{"formula": "O diffusion along the Σ13 (510)[001] symmetric tilt grain boundary in fcc Cu", "xc": "r2SCAN", "remark": "this method missed its lab check", "migration activation energy Em of the O interstitial along [001] [eV]": 0.38, "migration activation energy Em of the O interstitial along [1-50] [eV]": 1.48}